[HSE06] Gd3NbO7 (C2221), shear strain of +4.5% between the [010] and [100] directions: maximum spin magnetic moment on a single atom = 6.845 μB
[r2SCAN] Mn3Ni4Pd (I4/mmm) (remark: doubtful: it includes the strain energy of another functional's geometry): E_form = -0.09 eV atom⁻¹
[HSE06] Pb3Pd2 (P63/mmc): bulk elastic modulus = 76 GPa
[vdW-DF3-opt2] gamma-MgH2 (Pbcn): electron band mass = 0.52 m0
[MN12-SX] Ag2Ga2MgSr (P-3m1): computed band gap = 0.00 eV
[PBEsol] CsCu2PRbSb (P-3m1): volume per atom = 28.3 Å³ per atom
[PET-OMat-S+D3(BJ) (machine-learned potential)] beta-mercury(II) sulfide (F-43m), ε_[111] = -2.4%, uniaxial: total energy per atom referenced to zero strain = 2.964 meV per atom, applied uniaxial stress (σ > 0 for tension) = -1.514 GPa
[MACE-MPA-0+D3(BJ) (machine-learned potential)] Al4As3Sb (I212121): bulk elastic modulus = 80 GPa
[AM05] SrCd3Ga2 (P6/mmm) (remark: without LO-TO splitting): top zone-centre optical mode = 200 1/cm
[HSE06] FeAgCu2 (I-4m2): density of states within about 0.2 eV of the Fermi energy = 0.205 states/eV per atom, DOS spin polarization near E_F = 10.33 %, maximum spin magnetic moment on a single atom = 3.468 μB
[r2SCAN] Ag6InNi3Sb (Cm), ε_[010] = +1%, uniaxial: density of states within about 0.4 eV of the Fermi energy = 0.491 states/eV per atom
[MACE-MPA-0 (machine-learned potential)] B4InP4Sb (Imm2): volume per atom = 15.3 Å³ per atom